Simulation summary

H/Si(110), reaction GeCl2(g) + H* → GeHCl2* (insertion in a surface bond) at a surface Si atom, 1.25 nm² cell
functional: ωB97M-V//r2SCAN+rVV10
remark: not checked against measurements
surface reaction barrier from the adsorbed reactant, E_act: 1.45 eV
saddle-point energy relative to the separated reactants: 0.99 eV
reverse activation energy: 1.82 eV
overall barrier height, largest energy difference between any state and a later, higher one: 1.45 eV

amorphous SiO₂ surface with an OH density of 4.1 nm⁻², reaction O-H* + O-Mg(C5H5)* → (O)2Mg* + CpH (later ligand exchange; following O-H* + MgCp2 → O-Mg(C5H5)* + CpH; the grafted Mg is bonded to one O and one OH of the surface), 1.45 nm² cell
functional: r2SCAN+rVV10
remark: this method missed its lab check on barriers; one patch of a glass that a learned potential made
activation energy: 0.59 eV
reverse barrier from the adsorbed products: 0.40 eV
effective energy barrier including the desorption step (largest climb from any state to any later state): 1.54 eV